## clean Ta(110) single-crystal surface, ordered monolayer of the phosphonic acid C8H19O3P (R-PO(OH)2 → RPO3* + H2, R = octyl), 5.21 molecules per nm², 2 per cell
BEEF-vdW on rev-vdW-DF2 geometries results
remark: this kind of calculation missed its lab check; such changes were mostly too negative
ΔΦ: -2.88 eV